At the HSE06+D3 level, Cl1 F1 O2 Sb2 in Cm shows a magnetic moment of 0.00 Bohr magnetons per atom. At the r²SCAN level, NiPtBe₂ intermetallic in Fm-3m shows a magnetic moment of 0.00 Bohr magnetons per atom. According to r²SCAN, the lithium lutetium aluminum silicide Li₃Lu₃AlSi₂ in P-62m has a magnetic moment of 0.00 Bohr magnetons per atom. According to rev-vdW-DF2, the lead indium iodide Pb₂InI₅ in P3m1 has a magnetic moment of 0.00 Bohr magnetons per atom. According to r²SCAN, the rubidium lithium selenide RbLiSe in P4/nmm has a magnetic moment of 0.00 Bohr magnetons per atom. At the r²SCAN level, Ag2 As1 Cu1 S4 in Pmn2₁ shows a magnetic moment of 0.00 Bohr magnetons per atom. According to r2SCAN+rVV10, LiAgGe2Te3 in R3m has a magnetic moment of 0.00 Bohr magnetons per atom. According to r²SCAN, the cesium mercury antimonide CsHgSb in P6₃/mmc has a magnetic moment of 0.00 Bohr magnetons per atom. According to r2SCAN+rVV10, I1 Ir1 Te1 in C2/m has a magnetic moment of 0.00 Bohr magnetons per atom. At the r²SCAN level, the cesium niobium tungsten oxide CsNbWO₆ in Ima2 shows a magnetic moment of 0.00 Bohr magnetons per atom. At the r²SCAN level, the thallium silver copper sulfide Tl₂AgCuS₂ in P2₁/m shows a magnetic moment of 0.00 Bohr magnetons per atom. At the r²SCAN level, TiCo₃ intermetallic in I4/mmm shows a magnetic moment of 0.92 Bohr magnetons per atom.